With r²SCAN+rVV10, we obtain for C7H16F3NO3S (P-1) an elastic constant (C44) of 1.7 GPa, an elastic constant (C55) of 5.9 GPa, an elastic constant (C66) of 4.5 GPa, an elastic constant (C14) of 0.6 GPa, an elastic constant (C15) of 0.9 GPa and an elastic constant (C16) of 0.3 GPa.

Calculations on Y6Zn5In (Immm) with DFT (r2SCAN) yield an elastic constant (C44) of 53.5 GPa, an elastic constant (C55) of 23.5 GPa and an elastic constant (C66) of 53.3 GPa.